YHf3S6 (C2/m), (1 0 -1) surface plane / r2SCAN+rVV10 / electron work function: 3.79 eV
Sc2TcCo (Fm-3m), (100) surface / r2SCAN+rVV10 / electron work function: 3.36 eV
MnCoSi4 (Cmce), (110) surface, no spin / DFT (r2SCAN) / electron work function: 4.96 eV
CoNi (Pmma), (001) surface / DFT (r2SCAN) / electron work function: 4.82 eV
TiTa2Re2 (I4/mmm), (1 0 5) surface plane / DFT (PBEsol) / electron work function: 4.83 eV
CsIn2Sb2 (P-3m1), (0001) surface plane / r2SCAN+rVV10 / electron work function: 1.14 eV
Zr6RuOs2 (I4/mcm), (2 1 3) surface plane / DFT (r2SCAN) / electron work function: 3.89 eV
Mg5In2Ga (I4/mcm), (2 1 1) surface plane / DFT-LDA / electron work function: 3.86 eV
ScSbTe (P4/nmm), (1 1 1) surface plane / DFT (r2SCAN) / electron work function: 4.42 eV
Zr6Ti2Re (C2/m), (2 0 -3) surface plane / DFT (r2SCAN) / electron work function: 3.13 eV
Zr2NbTe7 (I4/mmm), (112) surface / r2SCAN+rVV10 / electron work function: 5.18 eV
ZrNb10N (P4/nmm), (0 0 1) surface plane / DFT (r2SCAN) / electron work function: 2.95 eV
HfTeS (P2/m), (20-1) surface / r2SCAN+rVV10 / electron work function: 4.94 eV
Ga2Ge2Se (I41/amd), (0 0 1) surface plane / DFT (r2SCAN) / electron work function: 4.69 eV
Ti5Si3 (P63/mcm), (11-22) surface / DFT (r2SCAN) / electron work function: 3.91 eV; vs measured: Ti5Si3 (P63/mcm): work function 3.71 eV
CoAl2 (Fm-3m), (311) surface, no spin / DFT (r2SCAN) / electron work function: 4.30 eV